Calculated properties

At the PBEsol level, Al2In3P2Sb3 (R3m, #160) (+1.2% uniaxial strain along [1-100]) shows a volume of 28.8 Å³/atom.
At the SevenNet-0 (machine-learned potential) level, Co2FeNi9 (P4/mmm, #123) shows a bulk modulus of 190 GPa.
At the PBEsol+DMFT level, Co3P (I-4, #82) (on the lattice of Mn3P) shows a calculated band gap of 0.00 eV.
At the MS-B86bl level, NiTa3 (Pm-3n, #223) shows a calculated band gap of 0.00 eV.
According to BEEF-vdW, AlCaGaNi2 (I-4m2, #119) has a density of states within about 0.2 eV of the Fermi level of 0.597 states/eV per atom.
At the PBEsol level, FeCo3Ni (P21/m) (on the lattice of FeCo3Pt) shows a net magnetic moment of 1.67 μB/atom.
According to MACE-MPA-0 (machine-learned potential), Al3Pd2U (P6/mmm, #191) (remark: not the ground state; without LO-TO splitting) has a highest zone-center phonon frequency of 392 cm-1.
According to revM11, Au2Bi2O2SSe (P4mm, #99) (on the lattice of Ag2Bi2O2SSe) has a calculated band gap of 4.87 eV.
At the r²SCAN level, HgTi (P4/nmm, #129) shows a density of 10.95 g/cm³, a mean distance to the nearest neighbour of 2.856 Å, a lattice constant a of 3.430 Å, a lattice constant c of 6.405 Å and a mean distance from the Hg site to its 14 nearest neighbours of 3.129 Å.
According to r²SCAN, ordered InSb0.2As0.8 (I4/mmm, #139) (at 2 GPa) has a volume of 23.4 Å³/atom.
According to PBEsol, Al2CuInO4 (P-6m2, #187) (-2.25% uniaxial strain along [11-20], other dimensions held) has a lowest optical phonon at the zone centre (negative if imaginary) of 57.37 cm⁻¹.
According to r2SCAN+D3(BJ), C3H6N8O6 (P-1, #2) (at 1 GPa) (remark: doubtful: two programs disagree under rVV10) has a hole mass (harmonic mean over directions) of 4.788 m_e.